DFT-r2SCAN run on Ba2PN3(1 1 0) surface (space group Cmcm), thickness t = 10.9 Å finished: conduction band minimum below the vacuum level = 1.25 eV
DFT-r2SCAN run on ordered Ga0.6Al0.4As(1 0 0) surface (space group I-4m2), thickness t = 6.0 Å finished: conduction band minimum below the vacuum level = 4.85 eV